Computed values

With r2SCAN meta-GGA, we obtain for the O_C-H_i associate in 4H-SiC (space group P6_3mc, no. 186) (4H polytype, charge -1, C1 symmetry, atom: the defect's H, with 2 Si as neighbours) a Si-H-Si angle of 131 deg.
With r2SCAN meta-GGA, we obtain for the Va_O-H_i associate in sinoite (Si2N2O) (charge +1, Cs symmetry, atom: the defect's H, with 2 Si as neighbours) (remark: the H fills the vacancy) a Si-H-Si angle of 160 deg.